formula; space group; system; theory; remark; result
tetragonal Al2Ir2O7; I-4m2, #119; -; time-dependent r2SCAN; -; main peak of electron energy loss by TDDFT 30.4 eV
rhombohedral HfGeO3; R-3, #148; -; Boltzmann equation in r2SCAN+rVV10; -; "share of the lattice thermal conductivity that is tunnelling between modes at 300 K by the Boltzmann equation in r2SCAN 2.76 %; mean width of the phonons, as a share of their frequency, at 300 K by the Boltzmann equation in r2SCAN 2.82 %; mean lattice thermal conductivity at 300 K by the Boltzmann equation in r2SCAN 8.70 W/(m K)"
monoclinic K2Ta3Cl9; C2/m, #12; -; r²SCAN; -; "electronic permittivity 3.53; lowest optical vibration at Γ 17 cm⁻¹; highest vibration at Γ, with the longitudinal shift 332 cm⁻¹"
Pt2Te; P63/mmc; -; r2SCAN+rVV10; -; bulk modulus 171 GPa
tetragonal ordered BeTe0.5Se0.5; P-4m2, #115; (112)-oriented surface; r2SCAN+rVV10; -; surface energy 0.58 J/m²
hexagonal ScMn6Ge6; P6/mmm, #191; transition: Néel; r²SCAN; -; "energy of disordered spins above the order 151 meV per spin; share of their size that disordered spins keep 108 %; change of pressure as the spins disorder 3.6 GPa"
orthorhombic ordered ScSe0.75S0.25; Cmmm, #65; -; r²SCAN; -; "least plasma energy over polarisations 2.96 eV; ratio of the second-greatest to the greatest of the three principal plasma energies 0.79; share of sunlight that a flat surface absorbs 44 %; transmittance of daylight through a film 10 nm thick 65 %; plasmonic quality −ε1/ε2 at 633 nm 0.90; reflectance at 633 nm 60 %"
tetragonal Ba2O; P4/nmm, #129; -; r2SCAN, from the optical spectrum; -; plasma energy of the free electrons 1.00 eV
trigonal ZrSe2; P-3m1, #164; -; AMSET without the carriers' screening of phonons (r2SCAN's bands fitted to HSE06's, with spin-orbit coupling); -; "mobility of holes at 600 K by AMSET 25 cm²/(V s); peak power factor with holes at 600 K by AMSET 8.3 μW/(cm K²); Seebeck coefficient with 10¹⁹ holes per cm³ at 600 K by AMSET 292 μV/K; peak figure of merit with holes at 600 K for an assumed lattice 0.29; mobility of holes at 600 K by AMSET along the second-best axis 13 cm²/(V s); rate at which polar phonons scatter holes in the pure crystal at 600 K 172.5 per ps"
monoclinic La4MgMo2O12; C2/m, #12; -; r2SCAN+U; -; "density 5.76 g/cm³; energy above competing phases 108 meV/atom"
tetragonal RhTh3Te2; P4/mmm, #123; -; r2SCAN+rVV10; -; formation energy -0.95 eV per atom
rhombohedral Zr6CN3; R3, #146; -; vdW-DF-cx; -; magnetic moment 0.00 μB per atom
In2AlAs3; I-4m2; -; Boltzmann equation in r2SCAN+rVV10; -; "share of the lattice thermal conductivity that is tunnelling between modes at 300 K by the Boltzmann equation in r2SCAN 0.43 %; ratio of the best direction's lattice thermal conductivity to the worst's at 300 K by the Boltzmann equation in r2SCAN 1.58; lattice thermal conductivity in its worst direction at 300 K by the Boltzmann equation in r2SCAN 12.76 W/(m K); mean width of the phonons, as a share of their frequency, in r2SCAN with dispersion forces at 300 K 0.7 %; mean lattice thermal conductivity at 300 K by the Boltzmann equation in r2SCAN 17.73 W/(m K)"
orthorhombic Y3Co3Ga8; Immm, #71; -; r2SCAN, for the best-conducting or the mean polarisation; above a zero of ε1 at 0.97 eV that is too damped to count; energy of the lowest plasmon for the best-conducting or the mean polarisation 14.69 eV
monoclinic CuAlTeSe; Cc, #9; -; r²SCAN; -; "density 5.06 g/cm³; energy above competing phases 16 meV/atom; cohesive energy 3.64 eV/atom"
cubic Ti2MoIr; Fm-3m, #225; (331)-oriented surface; r²SCAN; -; surface energy 2.85 J/m²